With r²SCAN, we obtain for NbZnF6 (#14) a D_calc of 4.01 g/cm^3, a formation energy ΔEcp relative to the most competing phases of 22 meV atom⁻¹ and an atomisation energy per atom of 4.64 eV per atom.

Calculations on Ta3Sb4 (P63/m) with r²SCAN+rVV10 yield a D_calc of 9.55 g/cm^3, a formation energy ΔEcp relative to the most competing phases of 228 meV atom⁻¹, an atomisation energy per atom of 5.15 eV per atom and a DOS at EF of 0.32 per eV per atom.

With r²SCAN, we obtain for FeNiAs (P4/nmm) a D_calc of 8.13 g/cm^3, a formation energy ΔEcp relative to the most competing phases of 77 meV atom⁻¹ and a DOS at EF of 0.69 per eV per atom.

Calculations on anti-K2NiF4-type Ca4P2O with r²SCAN yield a D_calc of 2.61 g/cm^3, a formation energy ΔEcp relative to the most competing phases of -34 meV atom⁻¹ and an atomisation energy per atom of 4.47 eV per atom.

Calculations on Ba3CaGeN4 (P21/c) with r²SCAN yield a D_calc of 5.18 g/cm^3, a formation energy ΔEcp relative to the most competing phases of 36 meV atom⁻¹ and an atomisation energy per atom of 4.21 eV per atom.

Calculations on Al2ScFeN4 (#7) with r²SCAN yield a D_calc of 3.78 g/cm^3 and an atomisation energy per atom of 5.63 eV per atom.

Calculations on CuMn2Cr2VS8 (Imm2) with r²SCAN yield a D_calc of 3.87 g/cm^3, a formation energy ΔEcp relative to the most competing phases of 60 meV atom⁻¹, an atomisation energy per atom of 4.21 eV per atom and a DOS at EF of 0.28 per eV per atom.

Calculations on MnGeO5B (#14) with r²SCAN+U yield a D_calc of 4.94 g/cm^3 and a formation energy ΔEcp relative to the most competing phases of 52 meV atom⁻¹.

Calculations on CoWO6B (#147) with r²SCAN+U yield a D_calc of 6.33 g/cm^3 and a formation energy ΔEcp relative to the most competing phases of 96 meV atom⁻¹.

With r²SCAN, we obtain for CuNiNb6 (#200) a D_calc of 8.58 g/cm^3, a formation energy ΔEcp relative to the most competing phases of 65 meV atom⁻¹, an atomisation energy per atom of 5.89 eV per atom and a DOS at EF of 1.29 per eV per atom.

With r²SCAN, we obtain for Fe2Mn6Nb3Zr (#156) a D_calc of 7.89 g/cm^3, a formation energy ΔEcp relative to the most competing phases of 44 meV atom⁻¹, an atomisation energy per atom of 4.51 eV per atom and a DOS at EF of 0.71 per eV per atom.

Calculations on ZrF4 (Cmcm) (no spin) with r²SCAN+rVV10 yield a D_calc of 4.17 g/cm^3 and an atomisation energy per atom of 5.87 eV per atom. Measurements on ZrF4 (C2/c) find a density of 4.66 g/cm³ (X-ray) and a cohesive energy of 5.85 eV per atom (heats of formation).